DFT results

α-cristobalite SiO2(101) surface with 4.9 single silanol groups per nm², gain peak (mostly the O-H stretch of hydrogen-bonded OH bonded to Si; the higher in wavenumber of 2 such) in the infrared difference spectrum (after less before, reacting groups only, field normal to the surface, 20 cm-1 line width) of the step O-HfCl3* + glycol → O-HfCl2(OCH2CH2OH)* + HCl (earlier: HfCl4 binds at O-H and loses Cl as HCl), 1.6 nm² cell
functional: r2SCAN+rVV10
remark: not checked against measurements; the product may have lower forms
IR band strength gained per cell, quoted for a single line with the same peak height: 170 km/mol

clean (111) surface of aluminum, gain peak (mostly the antisymmetric C-H stretch of CH3 bonded to C; the lower in wavenumber of 2 such) in the infrared difference spectrum (after less before, reacting groups only, field normal to the surface, 20 cm-1 line width) of the step Ru(dmbd)(CO)3 → Ru(dmbd)(CO)2* + CO* (dmbd = 2,3-dimethylbutadiene), 1.1 nm² cell
functional: r2SCAN+rVV10
remark: not checked against measurements; the product may have lower forms
IR band strength gained per cell, quoted for a single line with the same peak height: 1.7 km/mol